tetragonal CaCuN (P4/mmm, No. 123)
functional: r²SCAN+rVV10
average volume per atom: 15.1 Å³/atom

monoclinic PtBr2 (C2/c, No. 15)
functional: r²SCAN+rVV10
formation energy per atom: -0.23 eV per atom
expt.: PtBr2 (phase not stated): formation enthalpy = -82 kJ/mol (298 K)

rhombohedral Hg2MoSe2 (R3m, No. 160)
functional: HSEsol
average volume per atom: 22.4 Å³/atom

hexagonal Tl2Mo6Te3S3 (P-62m, No. 189), no spin
functional: r2SCAN
compression modulus: 41 GPa

CrVCl2F4 (C2/c)
functional: r²SCAN+U
calculated E_g: 1.62 eV

Ca2WPN5 (P2)
functional: G0W0 with the Bethe-Salpeter equation (from r²SCAN)
lowest direct exciton energy (G0W0+BSE): 3.14 eV
calculated exciton binding energy included in the optical gap: 0.57 eV

Rb3Mn4F12 (Pmmm)
functional: r2SCAN
formation energy per atom: -2.98 eV per atom

orthorhombic Hg6S3F2 (Fmm2, No. 42)
functional: HSE06
calculated E_g: 2.17 eV